Simulation summary

O in fcc Ir (at the Σ7 (321)[-111] STGB), 1.21 solute atoms/nm² / DFT (r2SCAN) (remark: this method missed its lab check) / segregation energy from its most stable site in bulk Ir (negative if bound) (most stable site) -1.12 eV